Mo<sub>12</sub>Rh<sub>3</sub>Pb (Fm-3, no. 202) by MACE-MPA-0 (machine-learned potential) -> transverse elastic wave velocity in the polycrystal 2.724 km s⁻¹, Debye temperature from elastic constants 361.7 K
Pt<sub>2</sub>Cu (001) surface (I4/mmm, no. 139), 22.3 Å film by r2SCAN+SOC -> density of states within about 0.2 eV of the Fermi energy 1.088 states/eV per atom
HfZrCTe (P-3m1), (11-20) surface, 7.0 Å film by rev-vdW-DF2 -> density of states within about 0.2 eV of the Fermi energy 0.643 states/eV per atom
Zr2N2S (P-3m1), (11-20) surface, 3.6 Å film by DFT-HSE06 -> IP 5.24 eV
Ta<sub>2</sub>RuCoSi<sub>2</sub> (R-3m, no. 166) by PET-OMat-S (machine-learned potential) -> wavenumber of the lowest-lying optical phonon at the Brillouin zone centre (negative if imaginary) 128.1 cm-1
Rb<sub>2</sub>KAu<sub>3</sub>Bi<sub>2</sub> (R-3m, no. 166), point defect Au<sub>i</sub><sup>0</sup>, 32-atom cell by vdW-DF2 -> calculated E<sub>LUMO</sub> − E<sub>HOMO</sub> 0.000 eV
AcZn<sub>2</sub>PN<sub>4</sub> (I-42m, no. 121), point defect V<sub>Ac</sub><sup>0</sup>, 32-atom cell, from the pure elements by DFT-r2SCAN -> defect formation energy 7.85 eV
Ni<sub>2</sub>AgCuIn<sub>2</sub> (P3m1, no. 156) by MACE-MPA-0 (machine-learned potential) -> wavenumber of the lowest-lying optical phonon at the Brillouin zone centre (negative if imaginary) 74.50 cm-1
KTlS (P2<sub>1</sub>/m, no. 11), point defect Tl<sub>K</sub><sup>0</sup>, 36-atom cell, from the pure elements by PET-MAD-S 1.6 (machine-learned potential) -> defect formation energy 1.51 eV
Ca<sub>2</sub>PdNi<sub>3</sub>As<sub>4</sub> (P-4m2, no. 115), point defect In<sub>Pd</sub>, 1 in 4 by r2SCAN+SOC -> density of states within about 0.4 eV of the Fermi energy 0.449 states/eV per atom
Sc2CrH6 (Fm-3m), (111) surface, 7.5 Å film by HISS -> conduction band minimum below the vacuum level 1.77 eV
SnGe4Se2Te3 (R3m), (11-20) surface, 6.2 Å film by DFT-r2SCAN (remark: doubtful: the cell's symmetry or starting geometry may have kept it from a lower structure) -> IP 5.10 eV
RhCo2Ni (P3m1) by SevenNet-0 (machine-learned potential) (remark: without LO-TO splitting) -> highest-frequency Γ mode without LO–TO splitting 287 cm-1
Nb<sub>3</sub>Cr (110) surface (Fm-3m, no. 225), 4.5 Å film by DFT (LDA) (remark: doubtful: it includes the strain energy of another functional's geometry) -> E<sub>surf</sub> 2.48 J m-2
VCu4Ru4 (I4/mmm) by DFT-r2SCAN -> calculated band gap 0.00 eV
TiVGe (Pnma), (100) surface, 13.2 Å film by DFT-r2SCAN (remark: doubtful: the cells may be in different spin or electronic states, so their differences needn't come from the stated change) -> density of states within about 0.2 eV of the Fermi energy 0.698 states/eV per atom
YZrGe (P4/nmm), (100) surface, 4.1 Å film by DFT-r2SCAN -> work function 3.14 eV
Zn<sub>2</sub>In<sub>3</sub> (P6<sub>3</sub>/mmc, no. 194), point defect In<sub>Zn</sub><sup>0</sup>, 30-atom cell, Zn-rich by DFT-PBEsol (remark: doubtful) -> defect formation energy 0.07 eV
Ca2PbI6 (P-31m), neutral Pb-on-Ca antisite, 27-atom cell, from the pure elements by HSE06+D3(BJ) (remark: doubtful: it includes the strain energy of another functional's geometry) -> defect formation energy 3.42 eV
Sr<sub>3</sub>MoO<sub>6</sub> (P2<sub>1</sub>/c, no. 14) by DD-PBE0 -> calculated largest energy gap near the Fermi level 4.448 eV, calculated E<sub>LUMO</sub> − E<sub>HOMO</sub> 4.448 eV
Cd<sub>5</sub>HgS<sub>3</sub>Se<sub>3</sub> (Cm, no. 8) by evGW0@PBEsol -> calculated largest energy gap near the Fermi level 0.995 eV, calculated E<sub>LUMO</sub> − E<sub>HOMO</sub> 0.995 eV
InGaTe<sub>2</sub> (P3m1, no. 156), isolated sheet, 2 layers by r2SCAN+D3(BJ) (remark: doubtful) -> conduction band minimum below the vacuum level 3.93 eV
cubic tin dioxide (Pa-3, no. 205), point defect Pd<sub>Sn</sub>, 1 in 8 by DFT-HSE06 -> ΔE<sub>sub</sub> 4.44 eV
VMo<sub>2</sub> (P2<sub>1</sub>/m, no. 11) by rMS-RPBEl (remark: doubtful: it includes the strain energy of another functional's geometry) -> enthalpy of formation -0.10 eV atom⁻¹